transition-state theory on optB88-vdW//r²SCAN+rVV10 gives the reaction [C4H9S]* + Mo(MeCp)(CO)2(NO) → MeCp* + [C4H9S]Mo(CO)2(NO) (Mo(MeCp)(CO)2(NO) = dicarbonyl(methylcyclopentadienyl)(nitrosyl)molybdenum) at a full inhibitor layer of butanethiol (bound by BuSH → C4H9S* + ½ H2; 6.1 per nm²) on bare W(110) (1.48 nm² cell, gas at 10 Pa) (remark: not checked against measurements; a structure isn't fully relaxed; an inhibitor lifts off the surface, over an unknown barrier; from a constrained structure, not a true saddle; includes a rearrangement of the surface; other bonds change too; the top may be a constrained point on the way into the layer; with estimated vibrations) a log10 of the surface reaction rate constant relative to the adsorbed state, k in s⁻¹, T = 250 °C of -41.8.

r²SCAN+rVV10 gives H2O adsorbed on a full inhibitor layer of 1-octanethiol (bound by OctSH → C8H17S* + ½ H2; 5.7 per nm²) on clean Ru(0001) surface (1.57 nm² surface unit cell) (remark: this method missed its lab check on layers' densities and losses) a non-dissociative adsorption energy (negative if bound) of -0.32 eV.

rev-vdW-DF2//r²SCAN+rVV10 gives tricarbonyl(trimethylenemethane)ruthenium adsorbed on a full inhibitor layer of isopropanol (bound by iPrOH → C3H7O* + ½ H2; 5.0 per nm²) on clean TiN(100) (1.78 nm² surface unit cell) (remark: not checked against measurements; its electronic state is in doubt) a non-dissociative adsorption energy (negative if bound) of -0.38 eV.

r²SCAN+rVV10 predicts that the reaction Mo(CO)6 → MoC6O6* (in which its C bonds to the surface's O) on aminated monoclinic HfO$_{2}$(001) with 3.8 × 10¹⁴ cm⁻² bridging NH$_{2}$ and 3.8 × 10¹⁴ cm⁻² bridging OH (1.06 nm² surface unit cell) (remark: the slab has a lower form) has a d$_{TS}$(C–O) of the bond formed in the reaction of 1.84 Å and a lower limit of the transition-state imaginary frequency of 252 cm^-1.

transition-state theory on r²SCAN+rVV10 gives the reaction C3H7O* + H2O → iPrOH + OH* at a full inhibitor layer of isopropanol (bound by iPrOH → C3H7O* + ½ H2; 3.4 per nm²) on bare Cu(111) (1.48 nm² cell, gas at 10 Pa) (remark: this method missed its lab check on layers' densities and losses) an Arrhenius activation energy at 250 °C, relative to the adsorbed state of 0.12 eV, a log10 of the prefactor of the reaction from the adsorbed state in s⁻¹ at 250 °C of 11.1, a log10 of the surface reaction rate constant relative to the adsorbed state, k in s⁻¹, T = 250 °C of 9.9, a log k$_{b}$ (base 10, backward reaction, s⁻¹) at 250 °C of 11.9, an E$_{a}$ for desorption of the gaseous product (Arrhenius, 250 °C) of 0.81 eV and a log10(A$_{des}$ / s⁻¹) for the gaseous product at 250 °C of 17.6.

transition-state theory on optB88-vdW//r²SCAN+rVV10 gives bis(ethylcyclopentadienyl)ruthenium adsorbed on a full inhibitor layer of (dimethylamino)dimethyl(octyl)silane (bound by SiMe2(nOct)(NMe2) + H* → SiC10H23* + C2H7N; 2.8 per nm²) on amorphous SiO$_{2}$ film surface with an areal OH density of 4.1/nm² (1.45 nm² surface unit cell, gas-phase pressure of 10 Pa) (remark: not checked against measurements; one patch of a glass that a learned potential made; the slab has a lower form; with estimated vibrations) a log10 of the equilibrium site occupancy (fraction of sites) by the intact molecule at 250 °C, neglecting reactions of -1.4.

transition-state theory on ωB97M-V//r²SCAN+rVV10 gives aniline adsorbed on H-passivated Ge(100)-2×1 with each dimer atom bonded to one H (1.28 nm² surface unit cell, gas-phase pressure of 10 Pa) (remark: not checked against measurements) a log10 of the equilibrium site occupancy (fraction of sites) by the intact molecule at 250 °C, neglecting reactions of -8.3.

transition-state theory on r²SCAN+rVV10 gives bis(acetylacetonato)dioxomolybdenum adsorbed on a full inhibitor layer of (dimethylamino)trimethylsilane (bound by SiMe3(NMe2) + H* → SiC3H9* + C2H7N; 2.7 per nm²) on amorphous Al2O3 with 7.2 OH per nm² (1.11 nm² cell) (remark: not checked against measurements; one patch of a glass that a learned potential made; the slab has a lower form; with estimated vibrations) an Arrhenius desorption activation energy of the intact molecule at 250 °C of 0.78 eV, a log10 of the pre-exponential for desorption of the adsorbed molecule without reaction, in s⁻¹, at 250 °C of 18.6, a log10 of the molecular desorption rate constant in s⁻¹ at 150 °C of 9.2, a log10 of the molecular desorption rate constant in s⁻¹ at 250 °C of 11.0 and a log10 of the molecular desorption rate constant in s⁻¹ at 350 °C of 12.2.

r²SCAN+rVV10 predicts that Mo(CO)6 adsorbed on a full inhibitor layer of acetic acid (bound by AcOH → C2H3O* + O* + ½ H2; 3.9 per nm²) on clean Mo(110) surface (1.54 nm² surface unit cell) has a closest approach of the molecule's O to any inhibitor H atom of 2.51 Å, a vertical position of the precursor's Mo atom relative to the topmost non-hydrogen atom of the unperturbed layer, positive above of 2.3 Å and a sum of the Bader net atomic charges over the adsorbed molecule of -0.03 e.

transition-state theory on r²SCAN+rVV10 gives the reaction [C8H17O3P]H* + MoO2Cl2 → [C8H17O3P]MoO2Cl* + HCl at a full inhibitor layer of octylphosphonic acid (bound by OctPO3H2 + NH2* → PC8H18O3* + NH3; 4.3 per nm²), less one molecule per cell, on NH$_{2}$/NH-terminated amorphous Si$_{3}$N$_{4}$ (4.3 NH$_{2}$/nm², 4.3 NH/nm²) (1.16 nm² surface unit cell, gas-phase pressure of 10 Pa) (remark: not checked against measurements; a chelated product may be lower; an unconfirmed saddle; its edge-sharing tetrahedra may be unusually reactive; one patch of a glass that a learned potential made; the reference layer relaxed to a lower form; the separated products may be too high; the slab has a lower form; with estimated vibrations) a log10 of the net turnover frequency in s⁻¹ at 250 °C, neglecting competing reactions of -0.7, a log10 of the net turnover frequency in s⁻¹ at 400 °C, neglecting competing reactions of -0.7 and a log10 of the net turnover frequency in s⁻¹ at 550 °C, neglecting competing reactions of -0.7.